Simulation summary

According to DFT (LDA), AlLaPAs [P3m1, no. 156] has an elastic stiffness constant C11 of 71.18 GPa, an elastic stiffness constant C12 of 33.31 GPa, an elastic stiffness constant C13 of 40.80 GPa, an elastic stiffness constant C33 of 117.4 GPa and an elastic stiffness constant C44 of -34.39 GPa.

At the GW (G₀W₀@PBEsol) level, YNaAsBr [R3m, no. 160] (-1% isotropic strain within the (0001) plane) shows a theoretical minimum direct energy gap of 2.954 eV.